Computed values

methylated a-SiO₂ (SiOCH model) with 2.8 Si-CH₃ and 1.4 OH per nm², reaction OH* + OctSH → C8H17S* + H2O (OctSH = 1-octanethiol), 2.90 nm² cell, gas at 10 Pa | transition-state theory on ωB97M-V//r²SCAN+rVV10 (remark: r2SCAN+rVV10 missed its lab check on sticking probabilities; one patch of a glass that a learned potential made; the slab may have a lower form) | Arrhenius parameter E_a for the rate constant from the adsorbed state at 250 °C 1.61 eV | decadic logarithm of the rate coefficient in s⁻¹ for reaction out of the adsorbed state at 250 °C -4.4 | log10 of the rate constant of the reverse reaction in s⁻¹ at 250 °C 4.4 | log10 of the reactive sticking coefficient at 250 °C -15.3
amorphous Si₃N₄ with 4.3 NH₂ and 4.3 NH per 100 Å² of surface, reaction N-H* + Ru(tmm)(CO)3 → N-Ru(CO)3(tmm·H)* (Ru(tmm)(CO)3 = tricarbonyl(trimethylenemethane)ruthenium) at a full inhibitor layer of dichlorodimethylsilane (bound by SiMe2Cl2 + H* → SiC2H6Cl* + HCl; 2.6 per nm²), less one molecule per cell,, 1.16 nm² cell, gas at 10 Pa | transition-state theory on optB88-vdW//r²SCAN+rVV10 (remark: not checked against measurements; from a constrained structure, not a true saddle; its edge-sharing tetrahedra may be unusually reactive; one patch of a glass that a learned potential made; the slab has a lower form; the true top may be higher; with estimated vibrations) | Arrhenius parameter E_a for the rate constant from the adsorbed state at 250 °C 1.13 eV | decadic logarithm of the rate coefficient in s⁻¹ for reaction out of the adsorbed state at 250 °C 2.3 | log10 of the rate constant of the reverse reaction in s⁻¹ at 250 °C 7.8 | log10 of the forward turnover frequency in s⁻¹ at 250 °C, neglecting the reverse reaction -4.5
amorphous Al2O3 with 7.2 OH per nm², reaction [C5H7O2]* + Mo(MeCp)(CO)2(NO) → [C5H7O2]Mo(MeCp)(CO)(NO)* + CO (Mo(MeCp)(CO)2(NO) = dicarbonyl(methylcyclopentadienyl)(nitrosyl)molybdenum) at a full inhibitor layer of acetylacetone (enol) (bound by Hacac + OH* → C5H7O2* + H2O; 3.6 per nm²), 1.11 nm² cell, gas at 10 Pa | transition-state theory on rev-vdW-DF2//r²SCAN+rVV10 (remark: not checked against measurements; an unconfirmed saddle; one patch of a glass that a learned potential made; the slab has a lower form; with estimated vibrations) | Arrhenius parameter E_a for the rate constant from the adsorbed state at 250 °C 1.64 eV | decadic logarithm of the rate coefficient in s⁻¹ for reaction out of the adsorbed state at 250 °C -4.5 | log10 of the rate constant of the reverse reaction in s⁻¹ at 250 °C 8.8 | log10 of the reactive sticking coefficient at 250 °C -18.2